We ran r2SCAN-D4//ωB97X-D3(BJ) on the gas-phase dissociative ionization e⁻ + Si(CH2tBu)F3 → SiF3⁺ + CH2tBu + 2 e⁻ (remark: not checked against measurements) and found that its thermodynamic energy threshold E_thr at 0 K is 13.15 eV. We ran r2SCAN-D4//ωB97X-D3(BJ) on the gas-phase dissociative ionization e⁻ + SiMe2(OEt)2 → SiMe(OEt)2⁺ + CH3 + 2 e⁻ (remark: not checked against measurements) and found that its thermodynamic energy threshold E_thr at 0 K is 9.59 eV. We ran B2GP-PLYP-D3(BJ)//ωB97X-D3(BJ) on the gas-phase dissociative ionization e⁻ + HfCl(NMe2) → HfCl + NMe2⁺ + 2 e⁻ (remark: not checked against measurements; the spin-orbit correction may lower a closed shell slightly too much; spin-contaminated; a ground state's spin is unsure; the ion is taken intact, though it has a lower isomer) and found that its thermodynamic energy threshold E_thr at 0 K is 13.05 eV. We ran r2SCAN-D4//ωB97X-D3(BJ) on the gas-phase ion-pair formation e⁻ + WO2(NMe2)2 → WO(NMe2)2⁺ + O⁻ + e⁻ (remark: not checked against measurements) and found that its thermodynamic energy threshold E_thr at 0 K is 12.07 eV. We ran ωB97M-V//ωB97X-D3(BJ) on the gas-phase dissociative electron attachment e⁻ + WOCl4(SMe2) → WCl4(SMe2)⁻ + O (remark: not checked against measurements) and found that its thermodynamic energy threshold E_thr at 0 K is 3.27 eV. When the gas-phase dissociative electron attachment e⁻ + CF3CH2CHF2 → CF3CH2CHF + F⁻ (parent molecule: 1,1,1,3,3-pentafluoropropane) is calculated with r2SCAN-D4//ωB97X-D3(BJ) (remark: not checked against measurements), the thermodynamic energy threshold E_thr at 0 K is 1.64 eV. We ran r2SCAN-D4//ωB97X-D3(BJ) on the gas-phase dissociative ionization e⁻ + IrCp(CO)(N2) → IrCp(N2) + CO⁺ + 2 e⁻ (remark: not checked against measurements) and found that its thermodynamic energy threshold E_thr at 0 K is 16.81 eV. We ran ωB97M-V//ωB97X-D3(BJ) on the gas-phase dissociative electron attachment e⁻ + C2F5I → CF2ICF2 + F⁻ (parent molecule: pentafluoroiodoethane) (remark: not checked against measurements) and found that its thermodynamic energy threshold E_thr at 0 K is 1.93 eV.